{"formula": "amorphous HfO2 bearing 6.7 fluorine atoms per square nanometer", "case": "reaction F* + HfCl4 → Cl* + HfFCl3, 1.19 nm² cell, gas at 10 Pa", "xc": "transition-state theory on optB88-vdW//r²SCAN+rVV10", "remark": "r2SCAN+rVV10 missed its lab check on sticking probabilities; includes a rearrangement of the surface; one patch of a glass that a learned potential made; the saddle may be that of another motion; the slab has a lower form", "Arrhenius activation energy of the reaction from the adsorbed state (250 °C) [eV]": 0.61, "log10 of the rate constant of the reaction from the adsorbed state in s⁻¹ (250 °C)": 6.9, "log10 of the forward rate per site in s⁻¹, ignoring the reverse reaction (250 °C)": 4.1}